Computed values

According to scalar-relativistic ωB97M-V, an isolated pair of neutral S and Cu atoms (lowest electronic state found, relative to the separate atoms) (remark: not checked against measurements) has a pair potential V(r) at r = 1.8 Å of -2.339 eV.

According to ωB97M-V//ωB97X-D3(BJ), the gas-phase dissociation CF3CH=CHF⁺ → CF3CHCH + F⁺ (parent molecule: (E)-1,3,3,3-tetrafluoropropene) (remark: not checked against measurements) has a 0 K dissociation energy of 12.13 eV.

At the r2SCAN level, the 12 Ga atoms in In-Ga-Zn oxide (amorphous, 3:1:2 metal atomic ratio) (quenched, defect-free, sample ID 3) (remark: such values missed their lab check; a learned potential made the glass) shows a mean abs(C_Q) of Ga-71 over all sites of 12.5 MHz and a mean absolute ⁷¹Ga quadrupolar coupling constant C_Q over the 10 sites coordinated by 4 O atoms of 12.6 MHz.

At the LAK on r2SCAN geometries level, an O atom (bonded to 1 In, 1 Ga and 1 Zn; 3.21 Å from the defect) at interstitial H (charge +1; as a hydroxyl; nearest metals Ga at 2.4 Å, In at 2.7 Å, Ga at 2.8 Å, Zn at 2.9 Å and In at 3.5 Å) in low-density a-InGaZnO4 model with ρ = 5.53 g·cm⁻³ (remark: such values missed their lab check; a learned potential made the glass) shows an electric quadrupole coupling constant C_Q of the O-17 nucleus of 4.14 MHz.

At the ωB97X-D3(BJ) level, the gas-phase ligand exchange RhCl(CO)2 + BH3 → RhH(CO)2 + BH2Cl shows a ΔS of reaction at 1 bar and 298 K of 22.5 J/(mol K) and a ZPE contribution to the enthalpy of reaction of -0.4 kJ mol⁻¹.

At the ωB97M(2)//PBE0-D3(BJ) level, the gas-phase reaction AsCl2(hmds) → AsCl2 + hmds (hmds: bis(trimethylsilyl)amido) (remark: not checked against measurements) shows an enthalpy of bond dissociation at 298 K of 323.4 kJ mol⁻¹.

At the ωB97X-D3(BJ) level, gaseous NiCl2(PH3) (name: dichloro(phosphine)nickel) shows a zero-point energy of 0.808 eV, a lowest harmonic wavenumber ν̃_min of 24 cm⁻¹ and a highest harmonic vibrational frequency of 2542 cm⁻¹.

According to harmonic transition-state theory on r2SCAN+rVV10//rev-vdW-DF2, the fragmentation of adsorbed Ni(CO)2 into Ni(CO) and CO adspecies on Si-terminated NiSi2(111) (remark: the same calculation in rev-vdW-DF2 missed its lab check on barriers) has a base-10 logarithm of the forward reaction rate constant in s⁻¹ at 200 °C of 5.4, a base-10 logarithm of the forward reaction rate constant in s⁻¹ at 300 °C of 6.6, a base-10 logarithm of the forward reaction rate constant in s⁻¹ at 400 °C of 7.4 and a lg(k_rev/s⁻¹) at 300 °C, site-normalised, unit coverages of 9.6.

According to LDA, P42/nmc tetragonal Hf0.5Zr0.5O2 containing 6.25% lanthanum and 6.25% phosphorus on the metal sites (fully relaxed, single Hf14Zr14La2P2O64 SQS) (remark: the same calculation in r2SCAN+rVV10 missed its lab check; the tetragonal cell is distorted, and is tetragonal only on average; the cell is held, and may deform if free) has a ⟨ε^S⟩, static relative permittivity of 41.1, a lowest principal static κ at fixed strain of 27.2, an intermediate principal value of the clamped static dielectric tensor of 42.1 and an ε_max^S (static, largest principal value) of 53.9.

At the r2SCAN level, an In atom (bonded to 5 O; 2.55 Å from the defect) at interstitial H (charge -1; as a hydroxyl; nearest metals In at 2.5 Å, In at 2.6 Å, In at 2.8 Å, In at 2.8 Å and Zn at 3.4 Å) in amorphous In-Ga-Zn oxide (In:Ga:Zn = 10:1:1) (remark: not checked against measurements; a learned potential made the glass; it may ionize in a larger cell; metals trap two of the electrons, and in HSE06 such forms are almost never as stable as charge +1; without the cell's charged background, about 0.2 eV higher per unit of positive charge; with the core hole its sign may differ) shows an initial-state In 1s core-level shift (CLS) from the mean In binding energy in the defect-free film of 0.28 eV and an initial-state contribution to the In 1s binding energy shift, referenced to the same atom with no defect present of 0.09 eV.

At the scalar-relativistic PBE0 level, a free pair of neutral sodium and yttrium atoms (lowest state found, referenced to the free atoms) (remark: not checked against measurements) shows a pair potential V(r) at r = 3 Å of -0.176 eV.

According to harmonic transition-state theory on optB88-vdW//rev-vdW-DF2, splitting of surface-bound AlH(acac) into AlH* and acac* at Mo(110) (acac: acetylacetonate) (remark: the same calculation in rev-vdW-DF2 missed its lab check on barriers; DFT didn't follow the whole path) has a base-10 logarithm of the forward reaction rate constant in s⁻¹ at 200 °C of 6.2, a base-10 logarithm of the forward reaction rate constant in s⁻¹ at 300 °C of 7.5, a base-10 logarithm of the forward reaction rate constant in s⁻¹ at 400 °C of 8.5 and a lg(k_rev/s⁻¹) at 300 °C, site-normalised, unit coverages of 8.6.

At the HSE06 level, substitutional Be on the C site in beta-carborundum (using elemental reference phases for the atomic chemical potentials) (remark: not checked against measurements) shows an E_form (E_F at midgap) of 5.65 eV, a q minimizing the formation energy E_f(q) at E_F = E_g/2 above the VBM of 2 e, a formation energy in the +4 charge state with the Fermi level at the valence band maximum of 1.76 eV, a formation energy in the +3 charge state with the Fermi level at the valence band maximum of 2.56 eV, a formation energy in the +2 charge state with the Fermi level at the valence band maximum of 3.42 eV and a formation energy in the +1 charge state with the Fermi level at the valence band maximum of 4.64 eV.

At the ωB97M-V//ωB97X-D3(BJ) level, dissociative electron attachment to gas-phase Si2H5(NiPr2) forming SiH3⁻ and SiH2(NiPr2) (parent molecule: (diisopropylamino)disilane) (remark: not checked against measurements) shows a thermochemical onset at 0 K of 1.73 eV.

At the PBEsol level, rutile-type TiO2 with 1 Al on the Ti sublattice and 1 F on the O sublattice per 8-formula-unit cell ((110) film strained to lattice-match MoO2, minimum-energy configuration among those sampled, P1 space group) (remark: not checked against measurements) shows a lowest Γ-point optical phonon frequency (24-atom cell, no LO-TO splitting) of 82 cm⁻¹ and a max. optical phonon freq. at Γ (24-atom cell, no NAC) of 813 cm⁻¹.

At the PBEsol level, complex of one Al atom on an Zr site and one Zr vacancy in orthorhombic intermetallic ZrAl (Cmcm) (remark: the same calculation in r2SCAN missed its lab check on diffusion in compounds; its lowest form is Al vacancy plus 2 × Al on Zr's site) shows an E_f,eff (300 °C, stoichiometric composition) of 3.65 eV.